Calculated properties

PBEsol predicts that K3BO3 [P6_3/m, #176] has a conduction-band effective mass of 0.82 mₑ.
r2SCAN gives Cs2H2FI3 [Fmm2] a conduction-band effective mass of 0.40 mₑ.
optB86b-vdW predicts that Pb3CdTe4 [C2/m, #12] has a conduction-band effective mass of 0.16 mₑ.
HSE06 gives Cs4GaI5 [I4, #79] (remark: doubtful) a conduction-band effective mass of 0.75 mₑ.
r²SCAN+D3(BJ)-ATM predicts that La3NOSe2 [C2/m, #12] has a conduction-band effective mass of 0.84 mₑ.
PBEsol gives RbAgH2Br4 [I222, #23] a conduction-band effective mass of 0.35 mₑ.
LDA predicts that SnSi5C6 [P3m1, #156] has a conduction-band effective mass of 0.45 mₑ.
HSEsol predicts that ordered In0.5Ga0.5As0.25Sb0.75 [P-4m2, #115] has a conduction-band effective mass of 0.02 mₑ.
LDA predicts that Ga2AlPAs2 [Imm2, #44] has a conduction-band effective mass of 0.08 mₑ.
r2SCAN predicts that ordered Mg0.2Zn0.8Te0.8S0.2 [I-4, #82] has a conduction-band effective mass of 0.14 mₑ.
r2SCAN predicts that ordered CuGaS0.5Te1.5 [C2, #5] has a conduction-band effective mass of 0.10 mₑ.
BEEF-vdW predicts that ordered Mo0.75W0.25O3 [P1, #1] (remark: doubtful) has a conduction-band effective mass of 0.93 mₑ.
PBEsol gives NaLiCs2S2 [C2/m] a conduction-band effective mass of 0.31 mₑ.
r²SCAN+D3(BJ) predicts that ordered MgS0.25Te0.75 [P3m1, #156] has a conduction-band effective mass of 0.27 mₑ.
rMS-RPBEl gives YSc2Ga3N6 [P-3m1, #164] a conduction-band effective mass of 0.30 mₑ.
AM05 predicts that LaAlGa2O6 [R-3, #148] has a conduction-band effective mass of 0.40 mₑ.
r2SCAN gives ordered Ga0.4Al0.6As [Cm, #8] (remark: doubtful) a conduction-band effective mass of 0.34 mₑ.
mTASK predicts that MgGa2PbN4 [I-42m, #121] has a conduction-band effective mass of 0.16 mₑ.
HSE06 gives Sn2Pb3S3Se2 [R-3m, #166] (remark: doubtful) a conduction-band effective mass of 0.12 mₑ.
LDA gives ordered CdSnAs0.5P1.5 [C2, #5] (remark: doubtful: the gap is so narrow that the bands may be inverted) a conduction-band effective mass of 0.03 mₑ.
HISS gives CdHg6Te7 [R3m, #160] a conduction-band effective mass of 0.03 mₑ.
LDA predicts that K2ZnO2 [I4/mmm, #139] has a conduction-band effective mass of 0.63 mₑ.
MS1 predicts that RbRhTe2 [R3m, #160] has a conduction-band effective mass of 0.26 mₑ.
r²SCAN+D4 predicts that Ca3SiO5 [P-43m, #215] has a conduction-band effective mass of 0.46 mₑ.
r2SCAN gives K2MgGeSeS3 [Cm, #8] a conduction-band effective mass of 0.70 mₑ.
PBEsol+SOC gives AlBPSb [P3m1, #156] a conduction-band effective mass of 0.26 mₑ.
LDA predicts that AgAlSeS [I2_12_12_1, #24] has a conduction-band effective mass of 0.17 mₑ.
PBEsol gives Ba2MgCaSe4 [P2/m, #10] (remark: doubtful) a conduction-band effective mass of 0.41 mₑ.
r²SCAN+D3(BJ) gives ordered CdBr0.75Cl1.25 [Pm, #6] a conduction-band effective mass of 0.35 mₑ.
HSE06 gives KLi2P [Pmmn] a conduction-band effective mass of 0.32 mₑ.
MS0 gives Sr2Ca4Te5Se [C2/m, #12] (remark: doubtful) a conduction-band effective mass of 0.38 mₑ.
r2SCAN gives In2PbGeI4Br2 [Cm] a conduction-band effective mass of 0.49 mₑ.